crystal; space group; system; method; remark; result; lab value
SnCd3Hf4O12; Im-3; -; MACE-MPA-0 (machine-learned potential); without LO-TO splitting; highest phonon wavenumber at q = 0 (without LO–TO splitting) 731 1/cm; -
SrVBi2; I4/mmm, tetragonal; -; DFT-PBEsol; -; cell volume per atom 29.0 Å³ per atom; -
rock-salt TiN; Fm-3m; -; DFT-PBE; -; "DOS within ~0.2 eV of E_F 0.426 states/eV per atom; ⟨v_F⟩ 7.008 10⁵ m/s; G_H 186.4 GPa; Young's modulus (Voigt–Reuss–Hill average) 457.4 GPa; single-crystal elastic constant C11 582.9 GPa; single-crystal elastic constant C12 127.7 GPa"; shear modulus 192 GPa (cubic), Young's modulus 350 GPa, C11 631 GPa (cubic), C12 165 GPa (cubic)
CaAlSiH; P3m1, trigonal; -; r²SCAN+rVV10; -; cell volume per atom 17.3 Å³ per atom; -
Pb2AsTaO6; Amm2, orthorhombic; -; DFT-PBEsol; -; calculated min. direct gap 1.394 eV; -
TaVMoSi6; P2, monoclinic; -2.4% isotropic strain within the (001) plane; DFT (r2SCAN); -; DOS within ~0.2 eV of E_F 0.318 states/eV per atom; -
TiTa6; R-3, rhombohedral; +0.75% isotropic strain within the (0001) plane; DFT-PBEsol; -; "unit cell dimension a 12.35 Å; cell length c 2.797 Å; ρ 15.28 g cm⁻³; average nearest-neighbor distance 2.797 Å; min. Ta–1NN distance 2.797 Å; longest Ta–X distance (X = first-shell neighbor) 2.868 Å"; -
Ga5AlN5P; P3m1, trigonal; at 8 gigapascals; DFT-PBEsol; -; relative change in volume ΔV/V_0 -4.483 %; -
K3Ca3CoSb4; P63mc, hexagonal; -; DFT-PBE; -; cell volume per atom 33.4 Å³ per atom; -
PbSb2O6; P-31m, trigonal; +1.6% isotropic strain within the (10-10) plane; DFT-PBEsol; -; calculated min. direct gap 2.405 eV; -
Nb3Mo3Al2; Pmm2, orthorhombic; [100] axis strained uniaxially by -0.8%; DFT-PBEsol; -; cell volume per atom 15.8 Å³ per atom; -
Ca2RhO4; Cmce, orthorhombic; -; MACE-MPA-0 (machine-learned potential); -; formation enthalpy -2.16 eV per atom; -